DFT results

According to r2SCAN on r2SCAN+rVV10 geometries, an F atom (in C4F5; bonded to C; F-C 1.31 Å) of reacted hexafluorobutadiene (split into F (on Ru) and C4F5 (on O and Ru)) on Ru(0001)-(2×2) with 0.25 ML of O in hcp sites (coverage 0.99 per nm²) (remark: other products may be lower) has a Bader charge of F (ground state) of -0.63 e, a Bader charge of F (with the core hole, counting its charge) of 0.04 e and an adsorbate's gain of Bader electrons with the core hole (which overstates the charge transfer) of 0.78. At the r2SCAN on r2SCAN+rVV10 geometries level, an F atom (in a molecule with no bond to the surface; bonded to H; accepting 2 H bonds from O, donating an H bond to O) of intact adsorbed HF on (101) surface of α-cristobalite SiO<sub>2</sub> with a single-silanol density of 4.9 nm⁻² (coverage 0.61 per nm²) shows a Bader charge of F (ground state) of -0.82 e, a Bader charge of F (with the core hole, counting its charge) of -0.01 e and an adsorbate's gain of Bader electrons with the core hole (which overstates the charge transfer) of 0.15.